IrV$_9$ in C2/m, monoclinic, (100) face, 12.0 Å film; DFT-HSE06 (remark: doubtful: it includes the strain energy of another functional's geometry); surface energy 3.5 J/m²
CoTa$_8$ in I4/mmm, tetragonal, (110) face, 13.5 Å film; PET-OMat-S (machine-learned potential); surface energy 2.4 J/m²